Calculated properties

| Compound | Space group | Case | Theory | Remark | Result |
|---|---|---|---|---|---|
| monoclinic ordered Sc0.75In0.25N(010) surface | C2/m | 6.5 Å thick film | PBE | - | average nearest-neighbor distance 2.089 angstrom; height difference between the highest and lowest nuclei in the film 4.827 angstrom; shortest nearest-neighbor distance 2.040 angstrom |
| zinc-blende cadmium(II) telluride(110) surface | F-43m | 7.0 Å thick film | PBEsol | - | average nearest-neighbor distance 2.761 angstrom; height difference between the highest and lowest nuclei in the film 4.958 angstrom; shortest nearest-neighbor distance 2.748 angstrom |
| rhombohedral LiCd(10-10) surface | R-3m | 3.5 Å thick film | PBEsol | - | average nearest-neighbor distance 2.836 angstrom; height difference between the highest and lowest nuclei in the film 2.374 angstrom; shortest nearest-neighbor distance 2.818 angstrom |
| ScInN2 | Pmmn | (010) surface, 4.6 Å film | r2SCAN | - | average nearest-neighbor distance 2.217 angstrom; height difference between the highest and lowest nuclei in the film 2.409 angstrom; shortest nearest-neighbor distance 2.149 angstrom |
| hexagonal TiWGe(10-10) surface | P-62m | 18.2 Å thick film | PBEsol | - | average nearest-neighbor distance 2.555 angstrom; height difference between the highest and lowest nuclei in the film 16.45 angstrom; shortest nearest-neighbor distance 2.459 angstrom |
| orthorhombic RuCoNiGe6(110) surface | Imm2 | 9.8 Å thick film | PBEsol | - | average nearest-neighbor distance 2.424 angstrom; height difference between the highest and lowest nuclei in the film 8.062 angstrom; shortest nearest-neighbor distance 2.382 angstrom |
| Ta3Nb2 | C2/m | (001) surface, 10.3 Å film | LDA | - | average nearest-neighbor distance 2.709 angstrom; height difference between the highest and lowest nuclei in the film 8.836 angstrom; shortest nearest-neighbor distance 2.636 angstrom |
| monoclinic HfPtS2Se2 | Pm | isolated sheet, 1 monolayer | r2SCAN+D3(BJ) | - | average nearest-neighbor distance 2.470 angstrom; distance between the outermost atomic planes 3.205 angstrom; unit-cell parameter a 3.645 angstrom; unit-cell parameter b 6.025 angstrom |
| monoclinic HfZrCN(010) surface | P21/m | 4.9 Å thick film | PBEsol | - | average nearest-neighbor distance 2.202 angstrom; height difference between the highest and lowest nuclei in the film 3.290 angstrom; shortest nearest-neighbor distance 2.141 angstrom |
| In4TeSeS2 | Cm | sheet, 3 layers | PBE+D3(BJ) | - | average nearest-neighbor distance 2.596 angstrom; distance between the outermost atomic planes 22.44 angstrom; average layer-to-layer distance 8.404 angstrom |
| monoclinic ordered Hf0.5Ti0.5GeSi(100) surface | C2 | 4.4 Å thick film | PBEsol | - | average nearest-neighbor distance 2.544 angstrom; height difference between the highest and lowest nuclei in the film 2.905 angstrom; shortest nearest-neighbor distance 2.505 angstrom |
| zinc-blende copper monochloride(110) surface | - | 9.6 Å thick film | PBE | doubtful: the cells may differ in a second way, such as a distortion that only some of them made, so their differences needn't come from the stated change | average nearest-neighbor distance 2.283 angstrom; height difference between the highest and lowest nuclei in the film 8.101 angstrom; shortest nearest-neighbor distance 2.245 angstrom |